Calculated properties

formula  symmetry  case  theory  remark  E_surf [J/m²]
La-Ti-Pd compound LaTi2Pd2  C2/m, no. 12  (100) surface plane  r²SCAN  -  1.28
MgZnS2  P-4m2  (113) surface  r2SCAN+rVV10  -  0.90
Sc-Ni-Sn compound Sc2Ni2Sn  P4/mbm, no. 127  (201) surface plane, no spin  r²SCAN  -  1.34
lithium calcium antimonide (LiCaSb)  Pnma, no. 62  (100) surface plane  r²SCAN  -  0.77
InBa2SbS5  Pnma, no. 62  (100) surface plane  r2SCAN+rVV10  -  0.40
calcium zirconium sulfide (Ca6ZrS8)  Fm-3m, no. 225  (311) surface plane  r²SCAN  -  0.89
manganese iron tantalum oxide (Mn2FeTaO6)  R3, no. 146  (10-14) surface plane  r²SCAN  may be polar  1.07
niobium nickel carbide (Nb3Ni3C)  Fd-3m, no. 227  (110) surface plane  r²SCAN  -  2.49